Computed values

Sr₆Se₃TeS₂ [C2/m] by HSE06 -> Sr-site bond length averaged over the 6 nearest neighbours 3.137 Å
Sr₄S₃O [C2/m] by r2SCAN -> Sr-site bond length averaged over the 6 nearest neighbours 2.926 Å
SrBiS₂Cl [C2/m] by r2SCAN -> Sr-site bond length averaged over the 6 nearest neighbours 2.946 Å